DFT results

| Compound | Symmetry | Theory | Calculated energy gap [eV] |
|---|---|---|---|
| HfSiGe2O8 | P-1 | HSE06@PBE | 3.9 |